{"formula": "Mo2Ge3", "sg": "I4/mmm", "xc": "PET-OMat-S (machine-learned potential)", "E_f [eV per atom]": 0.01}
{"formula": "Mn2FeIn", "sg": "P4/mmm", "xc": "BEEF-vdW", "remark": "doubtful: it relaxed to a cell whose proportions differ from the given one's by over 8%", "E_f [eV per atom]": 0.21}
{"formula": "PdPtGe", "sg": "P4/nmm", "xc": "MS-PBEl", "E_f [eV per atom]": -0.52}
{"formula": "Mg2MoPt3", "sg": "P4/mmm", "xc": "MACE-MPA-0 (machine-learned potential)", "E_f [eV per atom]": -0.65}
{"formula": "MgZr3C", "sg": "Pm-3m", "xc": "HSE06 hybrid DFT", "remark": "doubtful: it includes the strain energy of another functional's geometry", "E_f [eV per atom]": -0.43}
{"formula": "TaNb2Mo5", "sg": "I4/mmm", "xc": "r2SCAN+SOC", "E_f [eV per atom]": -0.13}
{"formula": "Cs3Rb2AgSb2", "sg": "R-3m", "xc": "rev-vdW-DF2", "E_f [eV per atom]": -0.44}
{"formula": "Y2Co2SiGe", "sg": "Imma", "xc": "PET-OMat-S (machine-learned potential)", "E_f [eV per atom]": -0.71}
{"formula": "MoCoRh5Al", "sg": "Pmmm", "xc": "HSE06 hybrid DFT", "E_f [eV per atom]": -0.36}
{"formula": "SrAuH3", "sg": "R3m", "xc": "HSE06 hybrid DFT", "E_f [eV per atom]": -0.34}
{"formula": "CaOs2As2", "sg": "I4/mmm", "xc": "SCAN", "remark": "doubtful: it includes the strain energy of another functional's geometry", "E_f [eV per atom]": -0.36}
{"formula": "La2Zn3NiAl2", "sg": "P3m1", "xc": "PET-OMat-S (machine-learned potential)", "E_f [eV per atom]": -0.40}
{"formula": "TaRhAgCu", "sg": "F-43m", "xc": "PET-OMat-S (machine-learned potential)", "E_f [eV per atom]": 0.10}
{"formula": "FePt2In", "sg": "P4/mmm", "xc": "WC", "remark": "not the ground state; doubtful: it includes the strain energy of another functional's geometry", "E_f [eV per atom]": -0.25}
{"formula": "SrZnPt2Sn", "sg": "I-4m2", "xc": "SCAN", "E_f [eV per atom]": -0.86}
{"formula": "Na4TlI5", "sg": "Immm", "xc": "r2SCAN+D4", "E_f [eV per atom]": -1.49}